1. Ta6Ru5Pd in Immm, no. 71: DFT (r2SCAN) reflectance at 450 nm 56 %, reflectance at 550 nm 53 %, reflectance at 633 nm 55 %, reflectance at 650 nm 55 %